Calculations on Cr1 I1 O6 Se1 (No. 143) with r²SCAN+U yield a formation enthalpy of -1.12 eV per atom.

Calculations on NiPt4S5 (P42/mmc) with DFT (r2SCAN) yield a net magnetization of 0.00 Bohr magnetons per atom.

Calculations on Ca1 La1 Mo1 O6 Ti1 (No. 4) with r²SCAN+U yield a volume of 12.4 Å³ per atom.

With PBEsol, for the best-conducting or the mean polarisation, we obtain for In3 La4 (No. 148) (wavelength: 350, thickness: 10) a first plasmon energy E$_p$ (best-conducting or mean polarisation) of 11.41 eV.

With r²SCAN+U, we obtain for Ni1 O3 Sn1 (No. 148) a net magnetization of 0.00 Bohr magnetons per atom.

With AMSET without the carriers' screening of phonons (r²SCAN's bands fitted to HSE06's, with spin-orbit coupling), we obtain for Cs4 Ga12 Hg1 P4 Sb6 (No. 121) an AMSET-calculated electron mobility μ$_e$ at 900 K of 51 cm² V⁻¹ s⁻¹, a (S²σ)_max (n-type, T = 900 K, AMSET) of 42.0 μW/(cm K²), a Seebeck coefficient calculated with AMSET at 900 K and an electron concentration of 10¹⁹ cm⁻³ of -441 μV K⁻¹, a peak dimensionless figure of merit for electron carriers at 900 K with an assumed phonon thermal conductivity κ$_{ph}$ of 1.99, a μ$_e$ (AMSET, 900 K, second-best axis) of 53 cm² V⁻¹ s⁻¹ and a polar optical phonon scattering rate of electrons in the pure crystal at 900 K of 65.6 per ps.

With r²SCAN with independent particles and G0W0's gap, at long wavelengths, we obtain for Dy2S3 (Pnma) (gap: G0W0, wavelength: 589, thickness: 500) a n(0) (IPA) of 2.57 and a long-wavelength birefringence in the independent-particle approximation of 0.031.

Calculations on the (111) surface of Sc3SnN (Pm-3m) with DFT (PBEsol) yield an E$_{surf}$ of 1.65 J m⁻².

Calculations on P1 S1 Si1 (No. 62) with DFT (r2SCAN) yield a volume of 25.9 Å³ per atom.

With DFT (r2SCAN), we obtain for DyZrB4 (P6/mmm) a ρ(300 K) for 8 nm × 8 nm wire from r2SCAN of 20.6 μΩ·cm.

With vdW-DF3-opt2, we obtain for Sn3TeS6 (C2) a formation enthalpy of -0.36 eV per atom.

With DFT (r2SCAN), we obtain for Al3 La2 N1 O6 (No. 113) a shear modulus of elasticity of 59 GPa and a Young's modulus E of 155 GPa.

As measured, Al1 N1 (hexagonal, P63mc) has a thermal conductivity of 285 W/(m K). As measured, Al1 N1 (wurtzite, P63mc) has a thermal conductivity of 2.5 W/(cm K) (single crystal, 300 K). With Boltzmann equation in PET-MAD, on a structure that the potential relaxed and DFT didn't, we obtain for Al1 N1 (No. 186) (temperature: 300, grain: 20) an off-diagonal share of the lattice thermal conductivity at 300 K in an MLIP-based BTE calculation of 0.00 %, a 4-phonon scattering normalised by total scattering for heat-transporting modes at 300 K (phonon Boltzmann equation, MLFF) of 2.0 %, a Λ at κ$_{cum}$/κ$_L$ = 0.5 (MLP-based phonon BTE, 300 K) of 196.7 nm, an a-axis lattice thermal conductivity at 300 K (BTE, machine-learned potential) of 287.22 W m⁻¹ K⁻¹, a κ$_{ph}$,b (300 K, MLIP + BTE) of 287.22 W m⁻¹ K⁻¹ and a κ$_L$ along c at 300 K (MLIP-BTE) of 280.88 W m⁻¹ K⁻¹.

Calculations on the (110) surface of Ta4PtP (P4/mcc) with DFT (r2SCAN) yield an E$_{surf}$ of 2.51 J m⁻².

With DFT (r2SCAN), we obtain for a (112) slab of Ge1 Nb1 Pt1 (No. 62) an E$_{surf}$ of 1.51 J m⁻².

Calculations on Co3 Mn1 Y2 (No. 166) with DFT (r2SCAN) yield a net magnetization of 1.07 Bohr magnetons per atom.

With hybrid DFT (HSE06), we obtain for O6 Po1 Ti2 (No. 62) a high-frequency dielectric constant ε$_∞$ of 6.02, a frequency of the lowest-lying optic mode at the zone centre of -13 1/cm and a highest Γ-point phonon frequency including LO–TO splitting of 877 1/cm.

With DFT (PBEsol), we obtain for the (106) surface of Rb2In2Sb2I (I4/mmm) an E$_{surf}$ of 0.20 J m⁻².

Calculations on Ac1 B6 O18 Ra6 Tm1 (No. 148) with DFT (r2SCAN) yield a volume of 15.7 Å³ per atom.

With DFT (PBEsol), we obtain for the (01-11) surface of Y2Cu3Zn8Ga6 (R-3m) an E$_{surf}$ of 1.10 J m⁻².

With r²SCAN+rVV10, we obtain for Ba5 N10 Nb1 Ti2 Zr2 (No. 75) a theoretical density of 5.89 g cm⁻³, a decomposition energy (negative if stable) of 30 meV/atom, an atomisation energy per atom of 5.91 eV per atom and a density of states at the Fermi level of 0.17 per eV per atom.

With DFT (r2SCAN), we obtain for β-PbO$_2$ (No. 136) a net magnetization of 0.00 Bohr magnetons per atom.

With DFT (r2SCAN), we obtain for HeSi (Fd-3m) a volume of 12.3 Å³ per atom.

Calculations on Ag7 Se1 Tl1 (No. 129) with DFT (r2SCAN) yield a ρ(300 K) for 8 nm × 8 nm wire from r2SCAN of 24.1 μΩ·cm.

Calculations on a (0001) slab of Co2 Sn1 Te1 Zr2 (No. 160) (no spin) with r²SCAN+rVV10 (remark: may be polar) yield an E$_{surf}$ of 1.76 J m⁻².

Calculations on CH$_2$O$_2$F$_2$·HF (No. 2) with r²SCAN0 yield a formation enthalpy of -1.52 eV per atom.

With Boltzmann equation in PET-MAD, on a structure that the potential relaxed and DFT didn't, we obtain for ThZr5Ge2O16 (P2) (temperature: 300) a mean LTC at 300 K (phonon Boltzmann equation, machine-learned force field) of 2.35 W m⁻¹ K⁻¹, a MLIP-BTE lattice thermal conductivity κ$_L$ in the best-conducting direction at 300 K of 3.02 W m⁻¹ K⁻¹, a κ$_L$ along the lowest-κ direction at 300 K (MLIP, BTE) of 1.44 W m⁻¹ K⁻¹, a κ$_L$,max/κ$_L$,min at 300 K (MLIP, BTE) of 2.09, an orientation-averaged phonon thermal conductivity at 300 K excluding phonon-isotope scattering (BTE with MLIP force constants) of 2.36 W m⁻¹ K⁻¹ and an avg. phonon linewidth/frequency (300 K, BTE, ML potential) of 2.98 %.

Calculations on Ba3 O9 Sc4 (No. 148) with DFT (r2SCAN) yield a pressure derivative of the highest zone-centre vibrational frequency of 7.78 cm⁻¹ per GPa, a −∂ln ω/∂ln V of the highest-frequency phonon at Γ of 1.41, a pressure shift rate dν/dP of the highest-wavenumber Raman band of 6.50 cm⁻¹ per GPa, a min. mode Gruneisen parameter at Γ (wavenumbers over 50 cm⁻¹) of 0.22, a bulk modulus from hydrostatic compression of 132 GPa and a frequency of the highest optical mode at q = 0 neglecting LO–TO splitting of 724 1/cm.

Calculations on Ca1 N5 O1 Ta3 (No. 1) with hybrid DFT (HSE06) (remark: without LO-TO splitting) yield a highest phonon wavenumber at q = 0 (without LO–TO splitting) of 935 1/cm.

With DFT (r2SCAN), we obtain for Mg1 P1 Te3 (No. 148) a calculated smallest direct gap of 1.37 eV.

With r²SCAN+rVV10, we obtain for Pb1 Se4 (No. 1) a B$_0$ of 21 GPa.

Calculations on Ga1 Ge1 Ir1 (No. 99) with DFT (r2SCAN) yield a theoretical density of 11.42 g cm⁻³, an atomisation energy per atom of 4.85 eV per atom and a density of states at the Fermi level of 0.366 per eV per atom.